DFT results

Formula	System	Method	Remark	Substitution energy E$_{sub}$ [eV]
MoSi2-type Cr$_{2}$Al	substitutional vanadium on the chromium site, 1/18 substitution	optB88-vdW	doubtful: it includes the strain energy of another functional's geometry	-0.06